DFT results

Ru3Hf3BP2 (space group P-62m, hexagonal)
functional: r²SCAN
volume: 14.3 Å³ per atom

ZrHf2S3Te3 (space group P3m1, trigonal)
functional: r2SCAN+rVV10
remark: without LO-TO splitting
highest zone-center phonon frequency: 311 cm⁻¹

Au2Na4PSb (space group Amm2, orthorhombic)
functional: HSE
lowest optical phonon at the zone centre (negative if imaginary): 41.57 cm⁻¹

SnHfO3 (space group R3m), started as R3m
functional: r²SCAN
formation energy: -2.70 eV per atom

manganese cobalt germanide Mn2CoGe (space group F-43m, cubic)
functional: PET-OMat-S (machine-learned potential)
lowest optical phonon at the zone centre (negative if imaginary): 215.7 cm⁻¹

cesium potassium zirconium fluoride CsKZrF6 (space group P312, trigonal)
functional: GGA-PBEsol
volume: 23.0 Å³ per atom

SnZnTeO6 (space group P312, trigonal)
functional: HSE
computed smallest direct gap: 3.385 eV

VWRhPd (space group Pmmm)
functional: r²SCAN
lowest optical phonon at the zone centre (negative if imaginary): 119.8 cm⁻¹

AgCuSc2S4 (space group I-42m)
functional: SevenNet-l3i5 (machine-learned potential)
elastic constant C44: 15.10 GPa
Poisson's ratio (Hill average): 0.399
longitudinal speed of sound in a polycrystal: 4.684 km/s
transverse speed of sound in a polycrystal: 1.922 km/s
elastic Debye temperature: 227.7 K

barium lanthanum bismuth oxide Ba2LaBiO6 (space group C2/m, monoclinic), -4.5% [010] uniaxial strain
functional: GGA-PBEsol
energy relative to the unstrained cell: 14.33 meV/atom
uniaxial stress, positive in tension: -6.134 GPa

indium gallium arsenide InGa5As6 (space group P31m, trigonal), +3% [11-20] uniaxial strain
functional: GFN1-xTB (tight binding)
remark: without LO-TO splitting
highest zone-center phonon frequency: 237 cm⁻¹

ZrSrP2O8 (space group C2/m, monoclinic)
functional: GGA-PBEsol
elastic Debye temperature: 452.2 K

NbBaP2O8 (space group C2/m, monoclinic), +2.25% [100] uniaxial strain
functional: r²SCAN
volume: 14.8 Å³ per atom

rubidium tantalum fluoride RbTaF3 (space group Pm-3m, cubic)
functional: AM05
density of states within about 0.2 eV of the Fermi level: 1.114 states/eV per atom

CsRbCd2P2 (space group P4mm), +1.6% biaxial strain in the (001) plane
functional: r²SCAN
remark: without LO-TO splitting
highest zone-center phonon frequency: 235 cm⁻¹

MgHg3S2Se2 (space group Fmm2)
functional: r2SCAN+D3(BJ)
mean electron effective mass: 0.07 electron masses